Computed values

1. Sc_Al–Sc_Al complex at the 180° (21-30) DW in wurtzite-phase AlN, an IDB* broken by a kink at every 2.5 cells, which steps forward by shifting these kinks along, carrying one defect of charge 0 on every 82 Å² of wall, placed at (0.333, 0.667, 0) and (-0.667, 0.667, 0) in the cell of the non-polar parent: PBEsol on r²SCAN+rVV10 geometries (remark: not checked against measurements) defect-to-DW binding energy (positive means attraction) 0.099 eV, absolute difference in defect energy between the two domains 0.001 eV
2. Ga_Al substitutional defect at the 180° DW on (21-30) in wz-AlN, array of kinks spaced 2.5 cells apart on an IDB*, wall moves as the kinks move, defect of charge 0, wall area 82 Å²/defect: LDA on r²SCAN+rVV10 geometries (remark: not checked against measurements) defect-to-DW binding energy (positive means attraction) 0.001 eV, absolute difference in defect energy between the two domains 0.000 eV
3. La dopant on the Hf site at the 180° (100) domain wall in orthorhombic Pca2_1 Hf0.5Zr0.5O2, tetragonal distortion pattern retained, polar layers in registry, alternating (001) cation planes, q = -1, defect at fractional coordinates (0, 0, 0) of the nonpolar parent, 51 Å² of wall per defect: r²SCAN on r²SCAN+rVV10 geometries (remark: not checked against measurements; the fixed cell favours places midway through a step; uncorrected for its images' field, which can attract the wall) defect-to-DW binding energy (positive means attraction) 0.068 eV
4. Zr in place of Ti at the 180° domain wall on (110) in tetragonal PbTiO3, with a and b clamped to SrTiO3, charge 0, defect at (0.5, 0.5, 0.5) of the non-polar parent's cell, one defect per 91 Å² of wall: PBEsol on r²SCAN+rVV10 geometries (remark: not checked against measurements) defect-to-DW binding energy (positive means attraction) 0.077 eV, absolute difference in defect energy between the two domains 0.000 eV
5. F dopant on the O site at the 180° (010) domain wall in orthorhombic Pca2_1 Hf0.5Zr0.5O2, with the tetragonal pattern reversed and the polar layers in register, which is locally Pbca, cations ordered in planes that alternate along c, charge +1, defect at (0.25, 0.75, 0.25) of the non-polar parent's cell, 3-fold O site, one defect per 53 Å² of wall: r²SCAN on r²SCAN+rVV10 geometries (remark: not checked against measurements; uncorrected for its images' field, which can attract the wall) defect-to-DW binding energy (positive means attraction) 0.004 eV, absolute difference in defect energy between the two domains 0.001 eV
6. (B_Al, O_N) defect pair at the 180° domain wall parallel to (10-10) in hexagonal wurtzite AlN, IDB* inversion domain boundary, zigzag, net defect charge +1e, x, y, z = (0.333, 0.667, 0) and (0.333, 0.667, -0.5) in the nonpolar parent phase, one defect in every 93 Å² of boundary: HSE06 on r²SCAN+rVV10 geometries (remark: not checked against measurements; uncorrected for its images' field, which can attract the wall) defect-to-DW binding energy (positive means attraction) -0.001 eV, absolute difference in defect energy between the two domains 0.586 eV
7. Al dopant on the Zr site at the 180° (010) domain wall in orthorhombic Pca2_1 ZrO2, DW type: locally Pbca with tetragonal pattern inverted and no polar-layer offset, charge: -1, defect position in nonpolar parent cell: (0, 0, 0), DW area per defect: 54 Å²: PBEsol on r²SCAN+rVV10 geometries (remark: not checked against measurements; uncorrected for its images' field, which can attract the wall) defect-to-DW binding energy (positive means attraction) 0.001 eV, absolute difference in defect energy between the two domains 0.025 eV
8. V_O at the 180° (010) domain wall in orthorhombic Pca2_1 Hf0.5Zr0.5O2, with the tetragonal pattern reversed and the polar layers in register, which is locally Pbca, cations ordered in planes that alternate along c, charge +2, defect at (0.25, 0.25, 0.25) of the non-polar parent's cell, 4-fold O site, one defect per 53 Å² of wall: PBEsol on r²SCAN+rVV10 geometries (remark: not checked against measurements; uncorrected for its images' field, which can attract the wall) defect-to-DW binding energy (positive means attraction) -0.001 eV, absolute difference in defect energy between the two domains 0.065 eV
9. (Sc_Al, O_N) defect pair at the 180° domain wall parallel to (10-10) in hexagonal wurtzite AlN, IDB* inversion domain boundary, zigzag, net defect charge +1e, x, y, z = (0.333, 0.667, 0) and (0.667, 0.333, 0) in the nonpolar parent phase, one defect in every 93 Å² of boundary: PBEsol on r²SCAN+rVV10 geometries (remark: not checked against measurements; uncorrected for its images' field, which can attract the wall) defect-to-DW binding energy (positive means attraction) 0.104 eV, absolute difference in defect energy between the two domains 0.000 eV
10. Ce dopant on the Zr site at the 180° (010) domain wall in orthorhombic Pca2_1 ZrO2, defect of charge 0 at (0, 0, 0) in paraelectric parent coordinates, one per 54 Å² of wall, tetragonal pattern unreversed, polar layers unshifted: r²SCAN+rVV10 (remark: not checked against measurements) defect-to-DW binding energy (positive means attraction) 0.266 eV, absolute difference in defect energy between the two domains 0.000 eV
11. Hf in place of Al at the 180° domain wall on (10-10) in wurtzite AlN, the zigzag inversion boundary IDB*, at +2% biaxial strain across the polar axis, charge +1, one defect per 93 Å² of wall: HSE06 on r²SCAN+rVV10 geometries (remark: not checked against measurements; uncorrected for its images' field, which can attract the wall) defect-to-DW binding energy (positive means attraction) 0.079 eV, absolute difference in defect energy between the two domains 0.000 eV
12. Y in place of Al at the 180° domain wall on (10-10) in wurtzite AlN, the zigzag inversion boundary IDB*, at +2% biaxial strain across the polar axis, charge 0, one defect per 93 Å² of wall: r²SCAN+rVV10 (remark: not checked against measurements) defect-to-DW binding energy (positive means attraction) 0.148 eV, absolute difference in defect energy between the two domains 0.000 eV